Computed values

formula  space group  system  theory  remark  result
TiN  No. 225  (601)-oriented surface, non-reconstructed, misoriented from the (100) plane  r2SCAN+rVV10 on rescaled PBEsol geometries  not checked against measurements  surface formation energy 2.08 J m-2
clean Ru(0001)  -  reaction RuO4 → RuO3* + O* at a full inhibitor layer of hexanethiol (bound by HexSH → C6H13S* + ½ H2; 5.7 per nm²), 1.57 nm² periodic slab, gas held at 10 Pa  transition-state theory on rev-vdW-DF2//r2SCAN+rVV10  not checked against measurements; each molecule is taken to wait as the bound ion; from a constrained structure, not a true saddle; other bonds change too; the adsorbed precursor is ionized, so this holds only at about one per cell; the inhibitors move aside, over an unknown barrier; the top may be a constrained point on the way into the layer; with estimated vibrations  log10 of the surface reaction rate constant relative to the adsorbed state, k in s⁻¹, T = 250 °C -0.8
elementary step CCHCHCHCHO* + * → CCHCHCHCO* + H* on Ni(111)  -  -  harmonic transition-state theory on RPBE//rev-vdW-DF2  -  decadic logarithm of the forward rate coefficient in s⁻¹ at 200 °C 8.0; decadic logarithm of the forward rate coefficient in s⁻¹ at 300 °C 9.0; decadic logarithm of the forward rate coefficient in s⁻¹ at 400 °C 9.7; common logarithm of the rate constant of the back reaction in s⁻¹ per site, at 300 °C and unit coverages 5.1
H-terminated GaN(0001) apart from the reaction site  -  reaction NH3(g) + CH3* → NH2* + CH4(g) (exchange with a surface group; the molecule's H atom bonds to the surface group's C atom, and the rest of the molecule stays on the surface) at a surface Sc atom next to Ga, H-covered to 0.75 monolayer, next to an H-covered Ga, 1.05 nm² periodic surface cell  HSE06-D3(BJ)//r2SCAN+rVV10  not checked against measurements  activation barrier from the adsorbed state 0.48 eV; transition-state energy relative to the separated reactants -1.56 eV; reverse reaction barrier relative to the adsorbed product state 0.95 eV